Task: estimate the r²SCAN result for trigonal aluminum tin oxide AlSnO3 (P-31m, #162).
Answer: electron mass (in the ab plane) 0.48 m_e and electron mass (along c) 0.26 m_e

Task: estimate the r²SCAN result for orthorhombic intermetallic La2RhAu3 (Pmm2, #25).
Answer: colour CIELAB (L*) 76, colour CIELAB (a*) -1, colour CIELAB (b*) 3 and colour CIELAB (C*) 3

Task: estimate the r2SCAN with spin–orbit coupling result for triclinic LiSn(PO4)(OH) (P-1, #2).
Answer: valence spin splitting 0.00 meV, valence spin splitting coefficient α 0.00 eV Å, conduction spin splitting 0.00 meV and conduction spin splitting coefficient α 0.00 eV Å

Q: What does r2SCAN+rVV10 shifted to the HSE06 gap give for Ni(SCN)2 (C2/m)?
A: The refractive index at 589 nm (nearly perpendicular to the ab plane) is 1.96, the refractive index at 589 nm (along b) is 2.09 and the refractive index at 589 nm (at 3° from a) is 2.67.

Task: estimate the r²SCAN result for monoclinic cesium thallium cadmium fluoride Cs2Tl2CdF6 (C2/m, #12).
Answer: calculated least direct gap 4.34 eV and calculated band gap with spin-orbit coupling 4.09 eV

Q: What does r²SCAN give for ScNpTiO6 (P42nm)?
A: The sizes of spin moments (with spin-orbit coupling, Np) is 1.69 μB and the net spin moment (with spin-orbit coupling) is 1.89 μB per formula unit.

Q: What does r²SCAN give for orthorhombic intermetallic Ag3In3Ga8 (Immm, #71)?
A: The formation energy is 0.04 eV per atom.

Task: estimate the r2SCAN shifted to the HSE06 gap result for rhombohedral silver(I) arsenate (R3c, #161).
Answer: calculated onset above band gap 0.48 eV, onset of direct absorption at 10 per μm 3.61 eV, direct absorption at 589 nm 3.2 per μm and efficiency of an ideal solar cell 0.5 μm thick by direct absorption 21.0 %

Task: estimate the r²SCAN result for monoclinic lithium tantalum oxide Li2TaO3 (C2/m, #12).
Answer: elastic constant (C44) 49.4 GPa, elastic constant (C55) 47.3 GPa, elastic constant (C66) 108 GPa, elastic constant (C15) 36.4 GPa, elastic constant (C25) -10.7 GPa and elastic constant (C35) 6.2 GPa

Q: What does r²SCAN give for Pr2Ni2Cd (P4/mbm)?
A: The states at the Fermi level is 0.63 per eV per atom.

Task: estimate the r²SCAN result for hexagonal intermetallic Hf5Zr (P-62m, #189).
Answer: mean interband ε2 from 800 to 2500 nm 32

Q: What does r²SCAN give for monoclinic intermetallic La2IrAu (P21/m, #11) (remark: metallic, and in good metals electrons carry most of the heat)?
A: The bulk over shear modulus is 3.87, the longitudinal sound speed is 3.07 km/s, the transverse sound speed is 1.34 km/s, the mean sound speed is 1.52 km/s, the Debye temperature is 152 K and the minimum lattice thermal conductivity is 0.36 W/(m K).